Computed values

compound  system  theory  remark  minimum Ni-Rh distance from the solute [Å]  minimum Ni-N distance from the solute [Å]  minimum Ni-Al distance from the solute [Å]  atoms-in-molecules (AIM) charge of the Ni solute atom [e]  m_Hirshfeld of the Ni solute [Bohr magnetons]  V_Voronoi of the Ni solute [Å^3]
Ni-segregated Rh(111)/wz-AlN(000-1) coincidence interface, N-terminated  lowest-energy site, one solute atom per 0.75 nm², 4:3 surface unit cell match, twist angle 30°, AlN strain -0.1% and -0.1%  r2SCAN  an idealized interface, with no sites tried inside the AlN  2.51  2.80  3.21  0.38  0.99  13.5